According to mBJ, thortveitite-type indium disilicate has a calculated smallest direct gap of 5.074 eV.
At the r²SCAN+D3(BJ) level, InBNAs in P-6m2 shows a calculated smallest direct gap of 0.963 eV.
According to GLLB-SC, Ge3Si3N8 in Cc (-0.5% biaxial strain in the (100) plane) has a calculated smallest direct gap of 5.350 eV.
According to PBEsol, SrAl2HfO6 in P4/mmm has a calculated smallest direct gap of 2.705 eV.
According to HSE03, a sheet of Bi2InSbTe6 (+1% biaxial strain in its plane) has a calculated smallest direct gap of 1.131 eV.
At the B3LYP level, zirconium silicate in Cmmm shows a calculated smallest direct gap of 3.465 eV.
According to HSE06@PBE, monoclinic InGaO3 (at 10 GPa) has a calculated smallest direct gap of 3.575 eV. When InGaO3 (β-Ga2O3 type, C2/m) at ambient pressure is measured, the band gap is 3.3 eV (approximate).
According to HSE06@PBE, potassium tellurite in P-3 (-4.5% biaxial strain in the (0001) plane, other dimensions held) has a calculated smallest direct gap of 4.927 eV.